According to DFT (r2SCAN), Cl substituting for Br in KIBr2 in R-3m (1 in 14) has a unit cell dimension a of 5.204 angstrom, a mean nearest-neighbor distance d_NN of the dopant site of 2.619 angstrom and a ΔV/V (per-atom volumes) of -1.404 %.

According to DFT (r2SCAN), Co substituting for Cu (Co_Cu) in LuCuAs2 in P4/nmm (1 in 8) has a unit cell dimension a of 3.837 angstrom, a unit-cell edge length c of 9.713 angstrom, an average nearest-neighbor distance at the 8-coordinate dopant site of 2.598 angstrom and a ΔV/V (per-atom volumes) of -0.086 %.

According to DFT (r2SCAN), V4GeSiN2 in P-6m2 has a unit cell dimension a of 2.954 angstrom, a unit-cell edge length c of 11.97 angstrom, a ρ_calc of 6.103 g/cc, an average nearest-neighbor distance ⟨d_NN⟩ of 2.147 angstrom and a shortest interatomic distance of 1.994 angstrom.

According to DFT (r2SCAN), TaNb2Rh3 in P4/mmm has a unit cell dimension a of 2.855 angstrom and a unit-cell edge length c of 11.50 angstrom.

According to DFT (r2SCAN), P substituting for O (site 3 of 4) in Ba4Zr3O10 in I4/mmm (1 in 20) has a unit cell dimension a of 4.210 angstrom, a unit-cell edge length c of 31.37 angstrom, a mean nearest-neighbor distance d_NN of the dopant site of 2.682 angstrom and a ΔV/V (per-atom volumes) of 3.962 %.

At the r2SCAN+D3(BJ) level, As substituting for Se (site 3 of 4) in Ti2WMoSe8 in Imm2 (1 in 16) shows a unit cell dimension a of 3.394 angstrom, a b of 25.28 angstrom, a unit-cell edge length c of 5.880 angstrom, an average nearest-neighbor distance at the 3-coordinate dopant site of 2.513 angstrom and a ΔV/V (per-atom volumes) of -0.973 %.

At the r2SCAN+D3(BJ) level, TiSnS3Se in P3m1 shows a unit cell dimension a of 3.583 angstrom and a unit-cell edge length c of 23.80 angstrom.

At the DFT (r2SCAN) level, Rh substituting for Ir (Rh_Ir) (next to 6 Ga and 7 Ir) in Ir2Ga in P2/m (1 in 16) shows a unit cell dimension a of 4.616 angstrom, a b of 2.803 angstrom, a unit-cell edge length c of 6.577 angstrom, an average nearest-neighbor distance at the 13-coordinate dopant site of 2.761 angstrom and a ΔV/V (per-atom volumes) of -0.150 %.

At the DFT (r2SCAN) level, In5Al3Sb8 in Cm shows a unit cell dimension a of 7.854 angstrom, a b of 4.534 angstrom and a unit-cell edge length c of 29.75 angstrom.

At the DFT (r2SCAN) level, ScFe8Al3 in P3m1 shows a unit cell dimension a of 4.861 angstrom and a unit-cell edge length c of 7.846 angstrom.

At the DFT (r2SCAN) level, ZrCo3Si2 in P6/mmm shows a unit cell dimension a of 4.965 angstrom and a unit-cell edge length c of 3.534 angstrom.

At the DFT (PBEsol) level, Sb substituting for Pb (6-fold site) in Pb2O3 in R-3 (1 in 16) shows a unit cell dimension a of 5.779 angstrom, a unit-cell edge length c of 17.12 angstrom, an average nearest-neighbor distance at the 6-coordinate dopant site of 2.023 angstrom and a ΔV/V (per-atom volumes) of -1.296 %.

At the DFT (PBEsol) level, Fe substituting for vanadium (Fe_V) in VP2O7 in C2/c (1 in 4) shows a unit cell dimension a of 15.24 angstrom, a b of 4.205 angstrom, a unit-cell edge length c of 9.650 angstrom, a mean nearest-neighbor distance d_NN of the dopant site of 1.757 angstrom and a ΔV/V (per-atom volumes) of 0.763 %.

According to DFT (r2SCAN), a boron-on-zinc substitution (site 1 of 2) in monoclinic ZnAs₂ (1 out of 16) has a unit cell dimension a of 9.182 angstrom, a b of 7.624 angstrom, a unit-cell edge length c of 8.023 angstrom, an average nearest-neighbor distance at the 4-coordinate dopant site of 2.171 angstrom and a ΔV/V (per-atom volumes) of -1.766 %.

At the DFT (r2SCAN) level, O substituting for H (O_H) in a sheet of LuHCl (1 in 8) shows a unit cell dimension a of 3.650 angstrom, a thickness between the outermost atoms of 6.021 angstrom, an average nearest-neighbor distance at the 4-coordinate dopant site of 2.145 angstrom and a relative change in area per atom of 1.376 %.

According to DFT (r2SCAN), Ba4SeTe3 in Cmmm has a unit cell dimension a of 9.851 angstrom, a b of 13.92 angstrom and a unit-cell edge length c of 4.921 angstrom.

According to DFT (r2SCAN), V3GaO8 in P1 has a unit cell dimension a of 3.672 angstrom, a b of 6.240 angstrom and a unit-cell edge length c of 6.421 angstrom.

According to DFT (r2SCAN), InGaF6 in R-3 has a unit cell dimension a of 5.103 angstrom and a unit-cell edge length c of 13.81 angstrom.

According to DFT (r2SCAN), Te substituting for As (Te_As) in Mg2Si2P3As in C2 (1 in 8) has a unit cell dimension a of 11.75 angstrom, a b of 5.764 angstrom, a unit-cell edge length c of 5.817 angstrom, an average nearest-neighbor distance at the 4-coordinate dopant site of 2.713 angstrom and a ΔV/V (per-atom volumes) of 0.559 %.

According to DFT (r2SCAN), Ti3GaC in P4/mbm has a unit cell dimension a of 5.831 angstrom, a unit-cell edge length c of 4.186 angstrom, a ρ_calc of 5.259 g/cc, an average nearest-neighbor distance ⟨d_NN⟩ of 2.218 angstrom and a shortest interatomic distance of 2.076 angstrom.

According to DFT (r2SCAN), AgInSnTe4 in I-4 has a unit cell dimension a of 6.317 angstrom and a unit-cell edge length c of 12.36 angstrom.

At the DFT (r2SCAN) level, Zn substituting for Ge in GeS2 in I-42d (1 in 10) shows a unit cell dimension a of 5.540 angstrom, a unit-cell edge length c of 9.288 angstrom, an average nearest-neighbor distance at the 4-coordinate dopant site of 2.311 angstrom and a ΔV/V (per-atom volumes) of -1.952 %.

According to r2SCAN+D3(BJ), Mo4S2Se5Te in Pm has a unit cell dimension a of 5.703 angstrom, a b of 3.295 angstrom and a unit-cell edge length c of 13.08 angstrom.

At the DFT (PBEsol) level, NbFeIr2 in P4/mmm shows a unit cell dimension a of 3.830 angstrom and a unit-cell edge length c of 3.771 angstrom.